First-principles data

According to r²SCAN+U, MnInF5 in Immm has a hole mass (along c) of 2.1 m_e, a hole mass (along b) of 6.4 m_e and a hole mass (along a) of 16 m_e.